DFT results

| compound | symmetry | functional | mean density of states in a window of roughly ±0.4 eV centred on EF [states/eV per atom] |
|---|---|---|---|
| BaTaO3 | Pm-3m | PBEsol | 0.229 |